Simulation summary

At the binary-encounter-Bethe (BEB) theory on G0W0 levels//ωB97X-D3(BJ) level, gaseous NbF4Cl (name: chlorotetrafluoroniobium) (remark: not checked against measurements) shows an electron-impact ionization rate constant (Maxwellian EEDF, T_e = 2 eV) of 5.1e-17 m³/s, an electron-impact ionization rate constant (Maxwellian EEDF, T_e = 3 eV) of 7.5e-16 m³/s, an electron-impact ionization rate constant (Maxwellian EEDF, T_e = 5 eV) of 7.6e-15 m³/s and an electron-impact ionization rate constant (Maxwellian EEDF, T_e = 10 eV) of 5.5e-14 m³/s. According to binary-encounter-Bethe (BEB) theory on Hartree-Fock orbitals with an ωB97M-V threshold, gaseous Ru(OMe) (name: methoxoruthenium) (remark: not checked against measurements) has an electron-impact ionization rate constant (Maxwellian EEDF, T_e = 2 eV) of 7.1e-16 m³/s and an electron-impact ionization rate constant (Maxwellian EEDF, T_e = 3 eV) of 4.1e-15 m³/s. At the binary-encounter-Bethe (BEB) theory on G0W0 levels//ωB97X-D3(BJ) level, gaseous HfCl4(NCMe) (name: (acetonitrile)tetrachlorohafnium) (remark: not checked against measurements) shows an electron-impact ionization rate constant (Maxwellian EEDF, T_e = 2 eV) of 4.9e-16 m³/s, an electron-impact ionization rate constant (Maxwellian EEDF, T_e = 3 eV) of 4.7e-15 m³/s, an electron-impact ionization rate constant (Maxwellian EEDF, T_e = 5 eV) of 3.3e-14 m³/s and an electron-impact ionization rate constant (Maxwellian EEDF, T_e = 10 eV) of 1.7e-13 m³/s. At the binary-encounter-Bethe (BEB) theory on Hartree-Fock orbitals with an ωB97M-V threshold level, gaseous MnCp(CO)(CNMe) (name: carbonyl(cyclopentadienyl)(methyl isocyanide)manganese) (remark: not checked against measurements; a ground state's spin is unsure) shows an electron-impact ionization rate constant (Maxwellian EEDF, T_e = 2 eV) of 1.6e-15 m³/s, an electron-impact ionization rate constant (Maxwellian EEDF, T_e = 3 eV) of 7.6e-15 m³/s, an electron-impact ionization rate constant (Maxwellian EEDF, T_e = 5 eV) of 3.5e-14 m³/s and an electron-impact ionization rate constant (Maxwellian EEDF, T_e = 10 eV) of 1.6e-13 m³/s. At the binary-encounter-Bethe (BEB) theory on G0W0 levels//ωB97X-D3(BJ) level, gaseous GaCl(NMe2) (name: chloro(dimethylamido)gallium) (remark: not checked against measurements) shows an electron-impact ionization rate constant (Maxwellian EEDF, T_e = 2 eV) of 5.3e-16 m³/s, an electron-impact ionization rate constant (Maxwellian EEDF, T_e = 3 eV) of 3.8e-15 m³/s, an electron-impact ionization rate constant (Maxwellian EEDF, T_e = 5 eV) of 2.2e-14 m³/s and an electron-impact ionization rate constant (Maxwellian EEDF, T_e = 10 eV) of 1.1e-13 m³/s. At the binary-encounter-Bethe (BEB) theory on G0W0 levels//ωB97X-D3(BJ) level, gaseous RhOF (name: fluorooxorhodium) (remark: not checked against measurements) shows an electron-impact ionization rate constant (Maxwellian EEDF, T_e = 2 eV) of 1.4e-16 m³/s, an electron-impact ionization rate constant (Maxwellian EEDF, T_e = 3 eV) of 1.3e-15 m³/s, an electron-impact ionization rate constant (Maxwellian EEDF, T_e = 5 eV) of 9.4e-15 m³/s and an electron-impact ionization rate constant (Maxwellian EEDF, T_e = 10 eV) of 5.2e-14 m³/s. According to binary-encounter-Bethe (BEB) theory on G0W0 levels//ωB97X-D3(BJ), gaseous SiCl2(NiPr2) (name: dichloro(diisopropylamido)silicon) (remark: not checked against measurements) has an electron-impact ionization rate constant (Maxwellian EEDF, T_e = 2 eV) of 7.4e-16 m³/s, an electron-impact ionization rate constant (Maxwellian EEDF, T_e = 3 eV) of 5.9e-15 m³/s, an electron-impact ionization rate constant (Maxwellian EEDF, T_e = 5 eV) of 3.9e-14 m³/s and an electron-impact ionization rate constant (Maxwellian EEDF, T_e = 10 eV) of 2.1e-13 m³/s. According to binary-encounter-Bethe (BEB) theory on G0W0 levels//ωB97X-D3(BJ), gaseous FNO2 (name: nitryl fluoride) (remark: not checked against measurements) has an electron-impact ionization rate constant (Maxwellian EEDF, T_e = 2 eV) of 1.9e-17 m³/s, an electron-impact ionization rate constant (Maxwellian EEDF, T_e = 3 eV) of 2.8e-16 m³/s, an electron-impact ionization rate constant (Maxwellian EEDF, T_e = 5 eV) of 3e-15 m³/s and an electron-impact ionization rate constant (Maxwellian EEDF, T_e = 10 eV) of 2.3e-14 m³/s.